Computed values

Si(111), with one H on each top Si atom, etch step (*Si)GeHCl2 + HF(g) → *SiH + GeHCl2F(g) (HF breaking the last Ge-Si back bond), 1.15 nm² cell by rev-vdW-DF2//r2SCAN+rVV10 (remark: r2SCAN+rVV10 missed its lab check on barriers) -> activation barrier (from the adsorbed state) 1.98 eV, transition-state energy (relative to the separated reactants) 1.71 eV, reverse barrier (from the adsorbed products) 1.81 eV
α-cristobalite SiO$_{2}$(101) at a single-silanol coverage of 4.9 groups/nm², etch step (*O)2GeF2 + HCl(g) → (*O)GeClF2 + *OH (HCl breaking the Ge-O back bond; once the site has reacted with 1 HF; Ge in place of the reacting Si atom), 1.63 nm² surface cell by r2SCAN+rVV10 (remark: this method missed its lab check on barriers) -> activation barrier (from the adsorbed state) 0.90 eV, transition-state energy (relative to the separated reactants) 0.46 eV, reverse barrier 0.93 eV
clean (001) surface of germanium with 2×1 periodicity, reaction Sb (adatom) + Ge (top layer) → Sb (top layer) + Ge (adatom) (an adatom's exchange into the top layer), 2.56 nm² surface cell by r2SCAN+rVV10 (remark: not checked against measurements) -> activation barrier 0.84 eV, reverse barrier 1.11 eV
clean (110) facet of W, reaction CH3SO3* → CH3* + SO2* + O* at a full inhibitor layer of methanesulfonic acid (bound by MeSO3H → CH3SO3* + ½ H2; 6.1 per nm²), 1.48 nm² supercell by optB88-vdW//r2SCAN+rVV10 (remark: r2SCAN+rVV10 missed its lab check on layers' densities and losses; other bonds change too) -> activation barrier 1.35 eV, largest barrier from a minimum on the path itself 2.71 eV
otherwise H-passivated Si(001)-2×1 surface, reaction SnH4(g) → SnH3* + H* (dissociative adsorption) at the two atoms of one dimer (bare Ge and bare Ge), 2.36 nm² surface cell by RPBE//r2SCAN+rVV10 (remark: r2SCAN+rVV10 missed its lab check on barriers) -> activation barrier (from the adsorbed state) 0.21 eV, transition-state energy (relative to the separated reactants) 0.18 eV, reverse barrier 1.62 eV
pristine TiN(100), reaction C2H3O2* → C2H3O* + O* at a full inhibitor layer of acetic acid (bound by AcOH → C2H3O2* + ½ H2; 5.6 per nm²), 1.78 nm² supercell by RPBE//r2SCAN+rVV10 (remark: r2SCAN+rVV10 missed its lab check on layers' densities and losses) -> activation barrier 2.54 eV
Si$_{3}$N$_{4}$(0001) (β phase, bare surface), etch step CF4(g) → CF2 (on 1 N) + 2 F (each on 1 Si) (CF4 breaking its C-F bond), 1.50 nm² surface cell by RPBE//r2SCAN+rVV10 (remark: not checked against measurements; the surface is metastable, as it has a lower form) -> activation barrier (from the adsorbed state) 0.41 eV, transition-state energy (relative to the separated reactants) 0.73 eV, reverse barrier 4.45 eV, overall barrier (largest rise from any state to a later one) 0.73 eV
Ru(0001) surface covered by disordered RuO$_{2}$ with 3.8 OH/nm² (Ru native-oxide model), reaction WF6 → WF5* + F* (with further changes of bonds), 1.57 nm² supercell by r2SCAN+rVV10 (remark: this method missed its lab check on barriers; includes a rearrangement of the surface; one patch of a glass that a learned potential made) -> activation barrier (from the adsorbed state) 0.72 eV
H/Ge(110) at a coverage of one H on every top-layer Ge atom, etch step (*Ge)(*GeH)2GeH + H2O(g) + NH3(g) → (*Ge)(*GeH)2Ge(OH) + H2(g) + NH3(g) (H2O replacing H, with NH3 as the proton's relay), 1.36 nm² surface cell by HSE06-D3(BJ)//r2SCAN+rVV10 with a CCSD(T) cluster correction (remark: r2SCAN+rVV10 missed its lab check on barriers) -> activation barrier (from the adsorbed state) 1.90 eV, transition-state energy (relative to the separated reactants) 1.38 eV, reverse barrier (from the adsorbed products) 1.64 eV
amorphous AlF3, ligand transfer F* + HCl → Cl* + HF, which hands Cl to a top Al atom (originally bonded to 5 F), 1.39 nm² cell by RPBE//r2SCAN+rVV10 (remark: r2SCAN+rVV10 missed its lab check on barriers; a higher saddle may lie on the way; one site of one small amorphous model; the barrier may be largely the molecule's release from another site) -> activation barrier (from the adsorbed state) 0.76 eV, transition-state energy (relative to the separated reactants) 0.53 eV, reverse barrier (from the adsorbed products) 0.08 eV, overall barrier (largest rise from any state to a later one, desorption included) 0.76 eV
InAs(110) clean surface, reaction Al (adatom) + In (top layer) → Al (top layer) + In (adatom) (an adatom's exchange into the top layer), 1.57 nm² surface cell by r2SCAN+rVV10 (remark: not checked against measurements; its electronic state is in doubt) -> activation barrier 0.61 eV, reverse barrier 1.48 eV
bare Mo(110), reaction tBuCOOH → C5H9O2* + H* (by C-H scission; tBuCOOH = pivalic acid), 1.12 nm² cell by optB88-vdW//r2SCAN+rVV10 (remark: r2SCAN+rVV10 missed its lab check on barriers) -> activation barrier (from the adsorbed state) 0.98 eV, transition-state energy (relative to the separated reactants) -0.95 eV